DFT results

formula & space group & case & theory & remark & result \\
\hline
zinc-blende AsGa & No. 216 & Bi on the Ga site & r2SCAN with HSE06 band edges & a charge may not be stable & most positive stable charge state 2 e \\
amorphous InGaZnO4 (cooled at 3 K/ps) & - & H on metal at interstitial H (charge -1) & HSE06 on r2SCAN geometries & such values missed their lab check, which had only other elements; a learned potential made the glass; most sites include a lasting rearrangement of the glass; most sites probably have a lower form & mean abs(C_Q) for ²H over 28 sites 0.055 MHz; smallest absolute ²H quadrupole coupling constant C_Q among 28 sites 0.029 MHz; ²H C_Q magnitude (max. of 28 sites) 0.081 MHz; variability (1 SD) in the magnitude of the ²H QCC (C_Q) across 28 sites 0.016 MHz; size of the quadrupole coupling C_Q of ²H (mean over the 6 sites where it's bonded to 1 Ga and 1 Zn) 0.066 MHz; size of the quadrupole coupling C_Q of ²H (mean over the 3 sites where it's bonded to 1 In and 1 Ga) 0.059 MHz \\
intermediate in the aqueous cleavage of the Si-O bond of Si(C(CH3)3)(OH)2-OSiH3 (a cluster model of a low-k film or a silane's monolayer) by F⁻ & - & 3 further explicit waters, etchant at 1 mol/L, associative path; at this point: adduct & ωB97M-V/SMD//B3LYP-D4 & - & Wiberg bond order between the central Si and the leaving O 0.53; net atomic charge of the silicon centre from intrinsic atomic orbitals 1.77 e; IAO partial charge of the leaving oxygen atom -1.01 e; Wiberg bond order (WBO) of the new silicon–fluorine bond 0.45 \\
*Mo(NH)F$_{4}$ → *Mo(HF)NF$_{3}$ on β-Mo$_{2}$N(001) (Mo/N termination) & - & - & harmonic transition-state theory on r2SCAN+rVV10//rev-vdW-DF2 & the same calculation in rev-vdW-DF2 missed its lab check on barriers & base-10 logarithm of the forward reaction rate constant in s⁻¹ at 200 °C 1.2; base-10 logarithm of the forward reaction rate constant in s⁻¹ at 300 °C 3.3; base-10 logarithm of the forward reaction rate constant in s⁻¹ at 400 °C 4.8; 300 °C reverse rate constant, log10(k/s⁻¹) 12.4 \\
Si(100)-(2×1):H,OH (one of each per dimer, OH at the same end of every dimer in a row) & - & band of the torsion of OH bonded to Si (one mode per cell) at the reacting site after the step O-H* + Hf(NEtMe)4 → O-Hf(NEtMe)3* + HNEtMe, 1.2 nm² per periodic cell & rev-vdW-DF2 & the product may have lower forms & ν̃_harm 791 1/cm \\
Si–Si bond scission by aqueous HF$_{2}$⁻ in Si(SiH$_{3}$)(SnH$_{3}$)(OH)-SiH$_{3}$ (SiGeSn cluster model) & - & microsolvated by 3 extra waters, 1 mol/L etchant, associative route & r2SCAN-D4/SMD//B3LYP-D4 & this method missed its lab check & Gibbs free energy of association of the separated reactants into the reactant complex at 25 °C 11.9 kJ mol⁻¹; ΔG$_{TS1}$ relative to the sum of the isolated reactants (Si–F bond making, T = 25 °C) 51.0 kJ mol⁻¹; ΔG$_{IM}$ relative to the sum of the isolated reactants (adduct intermediate, T = 25 °C) 21.9 kJ mol⁻¹; free energy of the second transition state (Si–Si bond breaking, 2 hydrogen transfers) with respect to the isolated reactants at 25 °C 89.7 kJ mol⁻¹; relative Gibbs energy of the post-reaction complex (25 °C, separated reactants as zero) -75.7 kJ mol⁻¹ \\
O at an interstitial site in amorphous In-Ga-Zn oxide (In:Ga:Zn = 2:3:1 at. ratio) & - & at a site where it rests at charge 0 as a peroxide ion, with O bonded to Ga at 1.93 Å, In at 2.18 Å, In at 2.41 Å, and O bonded to Ga at 2.04 Å, Ga at 2.25 Å & HSE06 (relaxed in HSE06) & a learned potential made the glass; not checked against measurements, and a related check on crystals missed; the RPA puts such levels lower in energy; one site in one model & (0/-2) CTL below the CBM 1.24 eV \\
SiF$_{3}$CH$_{3}$(ads) → CH$_{3}$(ads) + SiF$_{3}$(ads) on δ-Ni$_{2}$Si(100) with Ni termination, axes b < a < c & - & - & r2SCAN+rVV10//rev-vdW-DF2 & not checked against measurements & surface reaction energy ΔE, each adsorbate in its own cell -0.26 eV \\
gas-phase dissociative ionization e⁻ + TiCl3(NHMe) → TiCl3 + NHMe⁺ (rearranged) + 2 e⁻ & - & - & r2SCAN-D4//ωB97X-D3(BJ) & not checked against measurements & thermodynamic threshold (T = 0 K) 9.53 eV \\
iron–rhodium neutral-atom pair in isolation & - & lowest state found, positive when the dipole vector (− to +) points toward Rh & scalar-relativistic r2SCAN & - & electric dipole moment μ(r = 0.6 Å) -0.37 D; electric dipole moment μ(r = 0.7 Å) -0.14 D; electric dipole moment μ(r = 0.8 Å) -0.20 D; electric dipole moment μ(r = 0.9 Å) -0.15 D; electric dipole moment μ(r = 1 Å) -0.54 D; electric dipole moment μ(r = 1.1 Å) -0.25 D \\
H$_{2}$O$_{2}$-mediated Ge–O bond scission in the GeO$_{2}$ model cluster Ge(OH)$_{3}$-OGeH$_{3}$ in water without cleavage of the etchant's O–O bond & - & microsolvated by 3 extra waters, 1 mol/L etchant, associative route & LC-ωPBE-D3(BJ)/SMD//B3LYP-D4 & this method missed its lab check; the vibrations don't confirm a saddle & ΔG$_{TS1}$ relative to the sum of the isolated reactants (Ge–O bond making, T = 25 °C) 53.9 kJ mol⁻¹ \\
ZnO (P63mc) with Ga on 1.39% of the Zn sites (5.9×10²⁰ cm⁻³) & - & periodic array of neutral dopants, at the undoped r2SCAN lattice, no spin-orbit coupling & LAK on r2SCAN geometries & not checked against measurements & number of free electrons donated by each dopant atom 1 \\
indium-doped wurtzite Ga$_{0.75}$Sc$_{0.25}$N (16.7% of cation sites) & - & 0 GPa, Ga$_{28}$Sc$_{12}$In$_{8}$N$_{48}$ quasirandom supercell, single configuration & DFT-r2SCAN & the same calculation in r2SCAN+rVV10 missed its lab check & electronic dielectric constant in the basal plane 5.87; ε$_{∞}$ parallel to c 6.06 \\
antimony-doped wurtzite GaN (25% of cation sites) & - & 0 GPa, Ga$_{36}$Sb$_{12}$N$_{48}$ quasirandom supercell, single configuration, one polar domain & r2SCAN+rVV10 & - & clamped-ion elastic stiffness constant c33 370 GPa \\
non-crystalline In–Ga–Zn oxide with [In]:[Ga]:[Zn] = 2:1:2 & - & Ga atom (bonded to 4 O at 1.80 to 1.90 Å), pristine, quenched model 3 & DFT-r2SCAN & such values missed their lab check; a learned potential made the glass & C_Q (e²qQ/h) of ⁷¹Ga 19.6 MHz; η (EFG) 0.45 \\
4H-CSi & - & B on the C site, quasi-cubic C site, spin moment 1 μB in charge state 0 and 0 μB in charge state -1 & DFT-r2SCAN & such values missed their lab check & emission FWHM at 0 K for electron capture in charge state 0 0.39 eV \\
the reaction SiF3CH3* → CH3* + SiF3* on Si-terminated Mo3Si(110) & - & - & RPBE//rev-vdW-DF2 & DFT didn't follow the whole path; the reactant is unbound in this method, so this means little & activation barrier relative to the adsorbed reactant 1.47 eV \\
CH$_{3}$CCHCCH$_{2}$(a) → CH$_{2}$CCHCCH$_{2}$(a) + H(a) on the Al-terminated (001) face of θ-CuAl$_{2}$ & - & - & RPBE//rev-vdW-DF2 & - & activation barrier relative to the adsorbed reactant 1.17 eV \\
unsupported (110) nanosheet comprising 8 cationic layers of orthorhombic Pca21-ZrO$_{2}$ & - & ε$_{biaxial}$ = -1.5%, bare slab, polar axis ∥ [001] & one-shot HSE06 on r2SCAN+rVV10 orbitals and geometries & this method missed its lab check; the k-mesh can miss a band edge & ionization energy (IE) from the bulk VBM to the mean vacuum level of the two faces 6.84 eV \\
amorphous InGaO_x (In/Ga = 1/2) & - & O atom (neighbours Ga at 1.92 Å (which has 5 O), In at 2.12 Å (6 O), In at 2.12 Å (4 O); 4.43 Å from the defect) at an O vacancy holding one H (charge 0; as H on metal; the missing O was bonded to 1 In and 2 Ga; nearest metals Ga at 1.6 Å, Ga at 1.7 Å, In at 2.9 Å, Ga at 3.1 Å and Ga at 3.2 Å) & HSE06 on r2SCAN geometries & not checked against measurements; a learned potential made the glass; this form is never the stable one in HSE06 & isotropic ¹⁷O hyperfine constant a$_{iso}$ -48.2 MHz; ¹⁷O hyperfine tensor eigenvalue closest to zero -37.1 MHz; oxygen-17 principal hyperfine parameter A of intermediate magnitude -37.2 MHz; largest-magnitude ¹⁷O A-tensor principal component -70.2 MHz \\
gas-phase dissociation Co(allyl)⁻ → Co + allyl⁻ & - & - & ωB97M-V//ωB97X-D3(BJ) & not checked against measurements; a ground state's spin is unsure & reaction energy for dissociation at 0 K 2.12 eV \\
Ir(111) with a quarter monolayer of O adsorbed at fcc hollows in a (2×2) pattern & - & C atom (in CH3; bonded to 3 H, and to O of the surface) of reacted AlMeCl2 (split into AlCl2 (on Ir and O) and CH3 (on O)), surface coverage 0.98 nm⁻² & PBEsol ΔSCF on r2SCAN+rVV10 geometries & its lab check passed, but had no case like this; other products may be lower & C 1s core-level binding energy (CLBE, Fermi-level reference, aligned to one measured peak) 285.24 eV \\
solution-phase reaction SiH$_{2}$F(GeH$_{3}$) + H$_{2}$O$_{2}$ → SiH$_{2}$F(OGeH$_{3}$) + H$_{2}$O (solvent: water) & - & un-ionized molecules at 1 M in pure water, without explicit solvation & ωB97M-V/SMD//B3LYP-D4 & checked against only a few measurements & ΔG of reaction (25 °C) -464.9 kJ mol⁻¹; electronic reaction energy ΔE -480.2 kJ mol⁻¹ \\
reaction Ru(chd)(CO)3* → Ru(cyclo[CH2CHCHCHCHCH])(CO)3* + H* on Al-terminated RuAl(100) & - & chd: 1,3-cyclohexadiene & RPBE//rev-vdW-DF2 & this method puts whole depositions too far uphill; an adsorbed state has a lower form, perhaps behind a barrier & surface reaction energy ΔE, each adsorbate in its own cell -0.32 eV \\
Hf(NMe2)4 adsorbed on a free monolayer of WS2 & - & coverage 0.72 per nm², intact & r2SCAN+rVV10 & - & surface deformation energy 0.00 eV; molecular deformation energy on adsorption 0.10 eV; interaction energy of the deformed adsorbate and surface -0.81 eV; nonlocal correlation contribution to the adsorption energy (dispersion) -0.65 eV \\
bare Cu(111) & - & reaction HfCp2Me2 → HfC11H13* + CH3* (HfCp2Me2 = bis(cyclopentadienyl)dimethylhafnium), 0.88 nm² cell & r2SCAN+rVV10 & not checked against measurements & energy change of reaction from isolated reactants to adsorbed products -0.92 eV \\
adlayer of dmap on Ni(111) & - & 1.32 nm² cell, dmap: 1-dimethylamino-2-propoxide & r2SCAN+rVV10//rev-vdW-DF2 & not checked against measurements; a forced packing, past saturation & average formation energy ΔE$_{form}$ per adsorbed species at 4.5 adsorbates/nm², with gaseous CH$_{4}$, H$_{2}$O, NH$_{3}$ and H$_{2}$ as references 4.52 eV \\
gaseous RuF4 & - & name: ruthenium tetrafluoride & B2GP-PLYP-D3(BJ)//ωB97X-D3(BJ) & not checked against measurements & vertical IP 12.20 eV; EA_vert 4.03 eV; adiabatic electron affinity (EA_a) 4.43 eV; first VDE of the corresponding monoanion 4.57 eV \\
hydrolysis of the Ge–Si bond in the SiGe cluster model GeH$_{2}$(SiH$_{3}$)-SiH$_{3}$ by H2O in aqueous solution & - & 3 additional explicit water molecules, pure water, direct pathway without an adduct & DLPNO-CCSD(T)/CBS//B3LYP-D4 plus ωB97M-V/SMD solvation & this method missed its lab check & Gibbs free energy of association of the separated reactants into the reactant complex at 25 °C 23.4 kJ mol⁻¹; Gibbs free energy change from the isolated reactants to the first transition state, where the germanium–oxygen bond forms and the germanium–silicon bond breaks, at 25 °C 211.4 kJ mol⁻¹; ΔG(INT) relative to isolated reactants (bond cleaved, new group on central atom, T = 25 °C) 204.2 kJ mol⁻¹; relative Gibbs energy of the post-reaction complex (25 °C, separated reactants as zero) 35.1 kJ mol⁻¹ \\
Si-terminated tetragonal MoSi$_{2}$(112) with subsurface interstitial P & - & 1.2 P/nm², most stable site at depth ≤ 2.15 Å & rev-vdW-DF2 & a host atom moved far off its site; metastable, as a structure with a displaced host atom lies over 1 eV lower & h_P above the clean-surface top atomic plane -1.85 angstrom; d$_{min}$(P–Si) 2.20 angstrom; d$_{min}$(P–Mo) 2.25 angstrom; atoms-in-molecules (AIM) charge of phosphorus -1.35 e \\
periclase (MgO) & - & Sb on the Mg site, μ$_{i}$ = μ$_{i}$(pure element) for every species & DFT-HSE06 & not checked against measurements & E$_{form}$ (E$_{F}$ at midgap) 6.97 eV; thermodynamically stable charge state at E$_{F}$ = E$_{VBM}$ + E$_{g}$/2 1 e; defect formation energy ΔH$_{D}$,q (q = +3, E$_{F}$ = E$_{V}$) -2.45 eV; defect formation energy ΔH$_{D}$,q (q = +1, E$_{F}$ = E$_{V}$) 3.70 eV; defect formation energy ΔH$_{D}$,q (q = 0, E$_{F}$ = E$_{V}$) 9.62 eV; defect formation energy ΔH$_{D}$,q (q = -1, E$_{F}$ = E$_{V}$) 15.58 eV \\
adsorbate-free Ru(0001) & - & surface Ru atom (bonded to H and 9 Ru; level with the adsorbate-free surface's top heavy atom; one of 4 alike) beside reacted SiH2Cl2 (split into Cl2Si (on Ru) and 2 × H (on Ru)), surface coverage 0.99 nm⁻² & r2SCAN ΔSCF on r2SCAN+rVV10 geometries & its lab check passed, but had no case like this; other products may be lower & Ru 3d5/2 core-level binding energy (CLBE, Fermi-level reference, aligned to one measured peak) 279.68 eV; Ru 3d5/2 chemical shift referenced to the substrate's own Ru 3d5/2 line -0.31 eV; Ru 3d5/2 core-level shift excluding final-state screening, relative to the same line of the substrate -0.23 eV; ΔBE_final(Ru 3d5/2) vs. substrate peak -0.08 eV \\